DFT results

With DFT-r2SCAN, we obtain for Pb$_5$ZrTi$_4$O$_{15}$ (space group No. 35) a powder d of 15.6 pm/V, a largest d with pump and harmonic polarised alike of 18.5 pm/V and a Miller ratio of 0.131 pm/V.
Calculations on Mg$_2$ZnTe$_3$ (space group No. 9) with DFT-r2SCAN yield a powder d of 16.4 pm/V, a largest d with pump and harmonic polarised alike of 23.4 pm/V and a Miller ratio of 0.152 pm/V.
With DFT-r2SCAN, we obtain for Sr$_4$Al$_6$CrO$_{16}$ (space group No. 119) a powder d of 0.73 pm/V, a largest d with pump and harmonic polarised alike of 1.00 pm/V and a Miller ratio of 0.167 pm/V.
Calculations on La$_3$Si$_2$O$_7$Cl$_3$ (space group No. 4) with DFT-r2SCAN yield a powder d of 0.97 pm/V, a largest d with pump and harmonic polarised alike of 1.75 pm/V and a Miller ratio of 0.056 pm/V.
With DFT-r2SCAN, we obtain for BiInSe$_3$ (space group No. 160) a powder d of 45.7 pm/V, a largest d with pump and harmonic polarised alike of 60.6 pm/V and a Miller ratio of 0.034 pm/V.
Calculations on rhombohedral BiAlO3 (space group R3c) with DFT-r2SCAN yield a powder d of 9.97 pm/V, a largest d with pump and harmonic polarised alike of 14.1 pm/V and a Miller ratio of 0.115 pm/V.
With DFT-r2SCAN, we obtain for Rb$_4$CdV$_5$O$_{15}$Cl (space group No. 75) a powder d of 4.70 pm/V, a largest d with pump and harmonic polarised alike of 5.56 pm/V and a Miller ratio of 0.388 pm/V.
Calculations on Bi3InSe6 (space group R3m) with DFT-r2SCAN yield a powder d of 15.1 pm/V, a largest d with pump and harmonic polarised alike of 19.7 pm/V and a Miller ratio of 0.007 pm/V.